S-phase Al<sub>2</sub>CuMg; r2SCAN; interband ε2 (3 eV): 20; interband ε2 (5 eV): 3.2
LaSc3Au2 (space group Pmc21); r2SCAN; interband ε2 (3 eV): 10; interband ε2 (5 eV): 4.9
Fe<sub>6</sub>CaGe<sub>6</sub> (space group P6/mmm, no. 191); r2SCAN; interband ε2 (3 eV): 17; interband ε2 (5 eV): 12
Sn<sub>4</sub>Zn<sub>3</sub>AuBa<sub>2</sub> (space group P-4m2, no. 115); r2SCAN; interband ε2 (0.5 eV): 88; interband ε2 (0.75 eV): 35; interband ε2 (1 eV): 20; interband ε2 (1.25 eV): 11; interband ε2 (1.5 eV): 13; interband ε2 (2 eV): 21